Boltzmann equation in the hybrid HSE06, with Hg's mass set to 65.4 predicts that HgBeSe2 in I-42d (temperature: 300, mass of: Hg, mass: 65.4) has a κC/(κP + κC) at room temperature (phonon BTE, HSE06, mass substitution on one element) of 3.86 %, a four-phonon scattering fraction for heat-carrying phonons at room temperature (BTE, HSE06, one element's mass changed) of 17.8 %, a median mean free path for heat conduction at room temperature from the phonon Boltzmann equation with HSE06 and a modified mass for one element of 103.8 nm, an a-axis lattice thermal conductivity at room temperature (BTE, HSE06, atomic mass of one element modified) of 4.20 W/m-K, a lattice thermal conductivity along the b axis at room temperature from the Boltzmann transport equation in HSE06 with the atomic mass of one element changed of 4.20 W/m-K and a κph parallel to c at room temperature from the Peierls–Boltzmann equation at the HSE06 level, with one element assigned a different mass of 3.68 W/m-K. Boltzmann equation in the hybrid HSE06, with Lu's mass set to 88.9 predicts that Lu2O2(O2) in C2/m (temperature: 300, mass of: Lu, mass: 88.9) has a κC/(κP + κC) at room temperature (phonon BTE, HSE06, mass substitution on one element) of 0.84 %, a four-phonon scattering fraction for heat-carrying phonons at room temperature (BTE, HSE06, one element's mass changed) of 2.8 %, a median mean free path for heat conduction at room temperature from the phonon Boltzmann equation with HSE06 and a modified mass for one element of 57.5 nm, an a-axis lattice thermal conductivity at room temperature (BTE, HSE06, atomic mass of one element modified) of 22.51 W/m-K, a lattice thermal conductivity along the b axis at room temperature from the Boltzmann transport equation in HSE06 with the atomic mass of one element changed of 21.43 W/m-K and a κph parallel to c at room temperature from the Peierls–Boltzmann equation at the HSE06 level, with one element assigned a different mass of 17.95 W/m-K. Boltzmann equation in the hybrid HSE06, with Be's mass set to 65.4 gives ZnBeO2 in I-42d (temperature: 300, mass of: Be, mass: 65.4) a κC/(κP + κC) at room temperature (phonon BTE, HSE06, mass substitution on one element) of 1.51 %, a four-phonon scattering fraction for heat-carrying phonons at room temperature (BTE, HSE06, one element's mass changed) of 4.1 %, a median mean free path for heat conduction at room temperature from the phonon Boltzmann equation with HSE06 and a modified mass for one element of 132.7 nm, an a-axis lattice thermal conductivity at room temperature (BTE, HSE06, atomic mass of one element modified) of 30.96 W/m-K, a lattice thermal conductivity along the b axis at room temperature from the Boltzmann transport equation in HSE06 with the atomic mass of one element changed of 30.96 W/m-K and a κph parallel to c at room temperature from the Peierls–Boltzmann equation at the HSE06 level, with one element assigned a different mass of 25.55 W/m-K. Boltzmann equation in the hybrid HSE06, with As's mass set to 31 predicts that AgGaSi2AsP3 in P1 (temperature: 300, grain: 50, mass of: As, mass: 31.0) has a κC/(κP + κC) at room temperature (phonon BTE, HSE06, mass substitution on one element) of 0.43 %, a four-phonon scattering fraction for heat-carrying phonons at room temperature (BTE, HSE06, one element's mass changed) of 7.0 %, a median mean free path for heat conduction at room temperature from the phonon Boltzmann equation with HSE06 and a modified mass for one element of 372.0 nm, an a-axis lattice thermal conductivity at room temperature (BTE, HSE06, atomic mass of one element modified) of 16.10 W/m-K, a lattice thermal conductivity along the b axis at room temperature from the Boltzmann transport equation in HSE06 with the atomic mass of one element changed of 16.03 W/m-K and a κph parallel to c at room temperature from the Peierls–Boltzmann equation at the HSE06 level, with one element assigned a different mass of 14.31 W/m-K.